## isolated Mo adatom on C11b-phase MoSi$_{2}$(101) with Si surface termination, ideal cut, lowest-energy termination
RPBE + transition-state theory with r2SCAN vibrations results
remark: the same calculation in r2SCAN missed its lab check on pure metals' adatoms; this ideal face wouldn't be stable in equilibrium
log10 of the defect diffusivity along [010] in cm²/s at 300 °C: -9.8